Calculated properties

Formula, System, Functional, Remark, "ΔE_B(Ga 1s, initial state) with respect to the pristine-film Ga average [eV]", Defect-induced initial-state shift in the Ga 1s binding energy of the same atom [eV]
InGaZnO4 with an amorphous structure, "Ga atom (bonded to 5 O; 2.88 Å from the defect) at interstitial H (charge -1; as H on metal; nearest metals Ga at 1.8 Å, In at 2.0 Å, Ga at 2.9 Å, In at 2.9 Å and In at 3.0 Å)", r2SCAN, "not checked against measurements; a learned potential made the glass; usually not the lowest form at this charge; without the cell's charged background, about 0.2 eV higher per unit of positive charge; with the core hole its sign may differ", -0.10, -0.30